Task: estimate the RPBE result for Pd8GeSi3 in Pm.
Answer: electronic DOS in a window of about ±0.4 eV centered on the Fermi energy 0.203 states/eV per atom

Q: What does DFT-PBEsol give for Sn3PO4F3 in R3, No. 146 (remark: doubtful: it includes the strain energy of another functional's geometry)?
A: The ΔH_f is -2.1 eV/atom.